[ωB97M-V//ωB97X-D3(BJ)] gaseous GaMe2(SMe2), name: (dimethyl sulfide)dimethylgallium (remark: not checked against measurements): AEA to a weakly bound anionic complex of fragments = 0.77 eV
[PBE0-D3(BJ)//ωB97X-D3(BJ)] gaseous SiFCl2I, name: dichlorofluoroiodosilane (remark: not checked against measurements): adiabatic electron affinity EA_ad = 1.20 eV, vertical detachment energy of the anion = 2.80 eV
[CCSD(T)//ωB97X-D3(BJ)] gaseous SiEt3, name: triethylsilicon: adiabatic electron affinity EA_ad = 1.05 eV
[r2SCAN-D4//ωB97X-D3(BJ)] gaseous NbF, name: niobium monofluoride (remark: not checked against measurements; a ground state's spin is unsure): adiabatic electron affinity EA_ad = 0.69 eV, vertical detachment energy of the anion = 0.72 eV
[ωB97M-V//ωB97X-D3(BJ)] gaseous CH3CHCH2CH2P(O)(OH)2 (remark: not checked against measurements): AEA with rearrangement upon electron attachment = 3.34 eV
[r2SCAN-D4//ωB97X-D3(BJ)] gaseous HfCp(NMe2)2, name: (cyclopentadienyl)bis(dimethylamido)hafnium (remark: not checked against measurements; more diffuse functions might bind the anion more; the ion is at best metastable): adiabatic electron affinity EA_ad = 0.03 eV, vertical detachment energy of the anion = 0.06 eV
[ωB97M-V//ωB97X-D3(BJ)] gaseous CF3CFBr (remark: not checked against measurements): adiabatic electron affinity EA_ad = 2.21 eV
[ωB97M-V//ωB97X-D3(BJ)] gaseous Co(CO)(OH2), name: aqua(carbonyl)cobalt (remark: not checked against measurements; a ground state's spin is unsure; spin-contaminated): adiabatic electron affinity EA_ad = 0.19 eV
[r2SCAN-D4//ωB97X-D3(BJ)] gaseous SeO2Cl2, name: dichlorodioxoselenium (remark: this method's mean absolute error is over its lab check's limit): adiabatic electron affinity EA_ad = 3.78 eV
[r2SCAN-D4//ωB97X-D3(BJ)] gaseous AlH(NEtMe2), name: (ethyldimethylamine)hydridoaluminium (remark: not checked against measurements; more diffuse functions might bind the anion more; the ion is at best metastable; a dipole-bound anion wouldn't show in this basis): AEA to a weakly bound anionic complex of fragments = -0.16 eV
[B2GP-PLYP-D3(BJ)//ωB97X-D3(BJ)] gaseous MoO(Me-amd)2, name: bis(N,N'-dimethylacetamidinato)oxomolybdenum (remark: not checked against measurements; the ion is at best metastable; a dipole-bound anion wouldn't show in this basis): adiabatic electron affinity EA_ad = -0.63 eV
[r2SCAN-D4//ωB97X-D3(BJ)] gaseous Rh(allyl), name: (allyl)rhodium (remark: not checked against measurements; more diffuse functions might bind the anion more): adiabatic electron affinity EA_ad = 0.36 eV, vertical detachment energy of the anion = 0.34 eV
[r2SCAN-D4//ωB97X-D3(BJ)] gaseous BHMeCl, name: chloro(methyl)borane (remark: not checked against measurements; the ion is at best metastable): adiabatic electron affinity EA_ad = -0.06 eV, vertical detachment energy of the anion = 0.64 eV
[ωB97M-V//ωB97X-D3(BJ)] gaseous Ir(dmae)2, name: bis(2-dimethylaminoethoxo)iridium (remark: not checked against measurements; more diffuse functions might bind the anion more; the ion is at best metastable): adiabatic electron affinity EA_ad = -0.13 eV, vertical detachment energy of the anion = 0.11 eV
[ωB97M-V//ωB97X-D3(BJ)] gaseous B(allyl)Cl, name: (allyl)chloroboron (remark: not checked against measurements): adiabatic electron affinity EA_ad = 1.56 eV
[B2GP-PLYP-D3(BJ)//ωB97X-D3(BJ)] gaseous ZrCp2Cl, name: chlorobis(cyclopentadienyl)zirconium (remark: not checked against measurements; a ground state's spin is unsure): adiabatic electron affinity EA_ad = 0.55 eV, vertical detachment energy of the anion = 0.65 eV
[ωB97M-V//ωB97X-D3(BJ)] gaseous CF3CH2I, name: 1,1,1-trifluoro-2-iodoethane (remark: not checked against measurements): adiabatic electron affinity EA_ad = 1.09 eV
[ωB97M-V//ωB97X-D3(BJ)] gaseous BCl2(NHMe), name: dichloro(methylamino)borane (remark: not checked against measurements; the ion is at best metastable; a dipole-bound anion wouldn't show in this basis): adiabatic electron affinity EA_ad = -0.72 eV
[ωB97M-V//ωB97X-D3(BJ)] gaseous TiCp(NMe2), name: (cyclopentadienyl)(dimethylamido)titanium (remark: not checked against measurements; a ground state's spin is unsure; more diffuse functions might bind the anion more): adiabatic electron affinity EA_ad = 0.02 eV, vertical detachment energy of the anion = 0.07 eV
[ωB97M-V//ωB97X-D3(BJ)] gaseous BuPO3H2, name: butylphosphonic acid (remark: not checked against measurements; more diffuse functions might bind the anion more; the ion is at best metastable): adiabatic electron affinity EA_ad = -0.40 eV, vertical detachment energy of the anion = 0.00 eV
[PBE0-D3(BJ)//ωB97X-D3(BJ)] gaseous Zr(OMe)4(OH2), name: aquatetramethoxozirconium (remark: not checked against measurements; the ion is at best metastable): AEA to a weakly bound anionic complex of fragments = -0.28 eV, vertical detachment energy of the anion (weakly bound fragments) = 1.46 eV
[B2GP-PLYP-D3(BJ)//ωB97X-D3(BJ)] gaseous ZrClBr, name: bromochlorozirconium (remark: not checked against measurements; a ground state's spin is unsure): adiabatic electron affinity EA_ad = 1.50 eV, vertical detachment energy of the anion = 1.53 eV
[ωB97M-V//ωB97X-D3(BJ)] gaseous MoOCl2(py), name: dichlorooxo(pyridine)molybdenum (remark: not checked against measurements; a ground state's spin is unsure; spin-contaminated): adiabatic electron affinity EA_ad = 1.49 eV
[PBE0-D3(BJ)//ωB97X-D3(BJ)] gaseous Ge(OEt)4, name: tetraethoxygermane (remark: not checked against measurements; the ion is at best metastable): adiabatic electron affinity EA_ad = 0.01 eV, vertical detachment energy of the anion = 2.00 eV